DFT results

amorphous In-Ga oxide (In:Ga = 1:2), O atom (neighbours Ga at 1.82 Å (which has 4 O), Ga at 1.94 Å (5 O), Ga at 1.96 Å (5 O); 2.17 Å from the defect) at an O vacancy (charge +2; the missing O was bonded to 2 In and 1 Ga; nearest metals Ga at 2.1 Å, In at 2.2 Å, In at 2.4 Å, Ga at 2.9 Å and Ga at 3.4 Å), 1 eV broadening, energy scale calibrated to ZnO's measured peak | LAK with a full core hole on r2SCAN geometries (remark: such values missed their lab check; a learned potential made the glass) | O K-edge absorption onset at a cross section of 0.25 Mb: 532.67 eV | center of gravity of the O K-edge absorption from 528 to 548 eV: 538.81 eV | position of the 1st of 3 absorption peaks at the O K edge: 535.0 eV | O K-edge photoabsorption peak location (no. 2 of 3): 541.0 eV | O K-edge XAS peak energy E_peak (3rd of 3): 546.2 eV
amorphous In-Ga-Zn-O (In:Ga:Zn = 1:4:1), O atom (neighbours Ga at 1.83 Å (which has 4 O), Ga at 1.90 Å (5 O), Zn at 2.20 Å (5 O)), defect-free melt-quenched model 4, after rearrangement to a lower-energy configuration, 1 eV broadening, energies calibrated against the measured peak of ZnO | LAK with a full core hole on r2SCAN geometries (remark: such values missed their lab check; a learned potential made the glass) | O K-edge absorption onset at a cross section of 0.25 Mb: 532.19 eV | center of gravity of the O K-edge absorption from 528 to 548 eV: 538.44 eV | position of the 1st of 2 absorption peaks at the O K edge: 534.9 eV | O K-edge photoabsorption peak location (no. 2 of 2): 539.8 eV
amorphous In-Ga-O with In:Ga = 1:5, O atom (neighbours Ga at 1.79 Å (which has 4 O), In at 2.00 Å (4 O); 2.5 Å from the defect) at an O vacancy (charge +2; the missing O was bonded to 4 Ga; nearest metals Ga at 2.2 Å, Ga at 2.3 Å, Ga at 3.1 Å, Ga at 3.1 Å and Ga at 3.1 Å), 1 eV line broadening, absolute energy scale set by the measured peak of ZnO | r2SCAN with half a core hole (remark: such values missed their lab check; a learned potential made the glass; includes a lasting rearrangement of the glass) | O K-edge absorption onset at a cross section of 0.25 Mb: 530.08 eV | center of gravity of the O K-edge absorption from 528 to 548 eV: 538.23 eV | position of the 1st of 5 absorption peaks at the O K edge: 531.3 eV | O K-edge photoabsorption peak location (no. 2 of 5): 533.0 eV | O K-edge XAS peak energy E_peak (3rd of 5): 535.6 eV | O K-edge XAS peak position (4th of 5 peaks): 539.0 eV
amorphous InGaZnO4 quenched at 270 K/ps, O atom (neighbours Ga at 1.86 Å (which has 4 O), Ga at 1.90 Å (4 O), Zn at 2.10 Å (4 O)), undefected host, quenched structure no. 8, broadening width 1 eV, energies corrected to reproduce the experimental peak in ZnO | r2SCAN with half a core hole (remark: such values missed their lab check; a learned potential made the glass) | O K-edge absorption onset at a cross section of 0.25 Mb: 532.37 eV | center of gravity of the O K-edge absorption from 528 to 548 eV: 538.83 eV | position of the 1st of 2 absorption peaks at the O K edge: 534.8 eV | O K-edge photoabsorption peak location (no. 2 of 2): 538.0 eV
amorphous In-Ga-O with In:Ga = 3:1, O atom (of those within 4 Å) whose 1s level changes most at an O vacancy (charge +2) | r2SCAN with half a core hole (remark: such values missed their lab check; a learned potential made the glass; some sites aren't minima in HSE06; some sites include a lasting rearrangement of the glass) | O K-edge onset (σ = 0.25 Mb, 1 eV broadening, calibrated to expt. ZnO peak, avg. of 35 sites): 531.54 eV | lowest site-resolved O K-edge NEXAFS onset (35 sites, threshold of 0.25 Mb, spectra broadened by 1 eV and calibrated to the experimental peak of ZnO): 530.55 eV | onset energy E_onset of the O K absorption edge at 0.25 Mb (largest of 35 site values, 1 eV broadening, calibrated against the measured ZnO peak): 532.52 eV | 1σ spread in the O K-edge onset energy across 35 sites: 0.48 eV | mean O K-edge leading-edge position at 0.25 Mb for the 7 sites with 2 In and 1 Ga in the first coordination shell (1 eV broadening, calibrated to the experimental ZnO peak position): 531.66 eV | mean O K-edge leading-edge position at 0.25 Mb for the 6 sites with 2 In and 2 Ga in the first coordination shell (1 eV broadening, calibrated to the experimental ZnO peak position): 532.10 eV
amorphous In-Ga-Zn-O (In:Ga:Zn = 5:1:3), O atom (neighbours Zn at 1.91 Å (which has 4 O), In at 2.00 Å (4 O), In at 2.02 Å (5 O)), undefected host, quenched structure no. 5, broadening width 1 eV, energies corrected to reproduce the experimental peak in ZnO | r2SCAN with half a core hole (remark: such values missed their lab check; a learned potential made the glass) | O K-edge absorption onset at a cross section of 0.25 Mb: 531.39 eV | center of gravity of the O K-edge absorption from 528 to 548 eV: 538.73 eV | position of the 1st of 3 absorption peaks at the O K edge: 533.3 eV | O K-edge photoabsorption peak location (no. 2 of 3): 537.1 eV | O K-edge XAS peak energy E_peak (3rd of 3): 545.9 eV
amorphous In-Zn-O with In:Zn = 1:5, O atom (of a hydroxyl; neighbours Zn at 2.04 Å (which has 4 O), Zn at 2.05 Å (4 O), In at 2.14 Å (5 O); H at 0.979 Å; 0.98 Å from the defect) at interstitial H (charge +1; as a hydroxyl; nearest metals In at 2.5 Å, Zn at 2.5 Å, Zn at 2.6 Å, Zn at 2.8 Å and Zn at 2.8 Å), 1 eV line broadening, absolute energy scale set by the measured peak of ZnO | LAK with a full core hole on r2SCAN geometries (remark: such values missed their lab check; a learned potential made the glass; includes a lasting rearrangement of the glass) | O K-edge absorption onset at a cross section of 0.25 Mb: 533.68 eV | center of gravity of the O K-edge absorption from 528 to 548 eV: 539.59 eV | position of the 1st of 2 absorption peaks at the O K edge: 536.0 eV | O K-edge photoabsorption peak location (no. 2 of 2): 538.6 eV
amorphous Ga-Zn-O with Ga:Zn = 1:5, O atom (neighbours Ga at 1.85 Å (which has 4 O), Zn at 1.91 Å (4 O), Zn at 2.04 Å (4 O), Zn at 2.09 Å (4 O)), undefected host, quenched structure no. 5, broadening width 1 eV, energies corrected to reproduce the experimental peak in ZnO | r2SCAN with a full core hole (remark: such values missed their lab check; a learned potential made the glass) | O K-edge absorption onset at a cross section of 0.25 Mb: 532.81 eV | center of gravity of the O K-edge absorption from 528 to 548 eV: 538.69 eV | position of the 1st of 2 absorption peaks at the O K edge: 535.3 eV | O K-edge photoabsorption peak location (no. 2 of 2): 537.7 eV